Calculated properties

| Formula | Space group | Theory | Result |
|---|---|---|---|
| monoclinic RbAg2F7 | C2/c | r2SCAN | average volume of rubidium atoms by Bader partitioning 26.4 Å3; average volume of silver atoms by Bader partitioning 13.9 Å3; average volume of fluorine atoms by Bader partitioning 15.7 Å3 |
| Sn5Te6 | R-3m | r2SCAN+rVV10 | average volume of tin atoms by Bader partitioning 24.9 Å3; average volume of tellurium atoms by Bader partitioning 37.6 Å3 |
| tetragonal La2Au4GaSn3 | P-4m2 | r2SCAN | average volume of lanthanum atoms by Bader partitioning 24.1 Å3; average volume of gold atoms by Bader partitioning 25.9 Å3; average volume of gallium atoms by Bader partitioning 17.7 Å3; average volume of tin atoms by Bader partitioning 21.8 Å3 |
| monoclinic CsU(PO4)2 | C2/m | r2SCAN+U | average volume of cesium atoms by Bader partitioning 38.2 Å3; average volume of uranium atoms by Bader partitioning 15.6 Å3; average volume of phosphorus atoms by Bader partitioning 3.0 Å3; average volume of oxygen atoms by Bader partitioning 17.9 Å3 |
| NaTlMgBr6 | P-31c | r2SCAN+rVV10 | average volume of sodium atoms by Bader partitioning 9.8 Å3; average volume of thallium atoms by Bader partitioning 19.4 Å3; average volume of magnesium atoms by Bader partitioning 5.9 Å3; average volume of bromine atoms by Bader partitioning 38.0 Å3 |
| hexagonal Tm3Ni7B2 | P6_3/mmc | r2SCAN | average volume of thulium atoms by Bader partitioning 14.2 Å3; average volume of nickel atoms by Bader partitioning 13.3 Å3; average volume of boron atoms by Bader partitioning 8.0 Å3 |
| NaYb(CO3)2 | Pmc21 | r2SCAN | average volume of sodium atoms by Bader partitioning 7.4 Å3; average volume of ytterbium atoms by Bader partitioning 12.4 Å3; average volume of carbon atoms by Bader partitioning 3.2 Å3; average volume of oxygen atoms by Bader partitioning 13.5 Å3 |
| Ti4PdIn | P4/mmm | r2SCAN | average volume of titanium atoms by Bader partitioning 14.2 Å3; average volume of palladium atoms by Bader partitioning 22.0 Å3; average volume of indium atoms by Bader partitioning 24.6 Å3 |